## LiCrBr4, neutral Cr vacancy (V(Cr)) in a sheet, calculated in a cell of 36 atoms
PBEsol results
total spin moment ms of the cell: 12 μ_B
maximum spin magnetic moment on a single atom: 2.766 μ_B